First-principles data

When the reaction CHCH(O)CHC* + O* → CCHCH(C)O* + OH* on the Ru(0001) surface is calculated with harmonic transition-state theory on optB88-vdW//rev-vdW-DF2 (remark: the same calculation in rev-vdW-DF2 missed its lab check on barriers), the log₁₀(k_1/s⁻¹), forward step, per site with θ = 1 for each adsorbed reactant, T = 200 °C is -2.9, the log₁₀(k_1/s⁻¹), forward step, per site with θ = 1 for each adsorbed reactant, T = 300 °C is 0.0, the log₁₀(k_1/s⁻¹), forward step, per site with θ = 1 for each adsorbed reactant, T = 400 °C is 2.0 and the log10 of the reverse reaction rate per site in s⁻¹ at unit coverages and 300 °C is 3.9.